MgHgSe2 in I-42d, -2% uniaxial strain along [001]
functional: TM
cell volume per atom: 27 Å³/atom

HfSn2Se6 in R-3, +1.2% uniaxial strain along [11-20]
functional: BEEF-vdW
cell volume per atom: 30 Å³/atom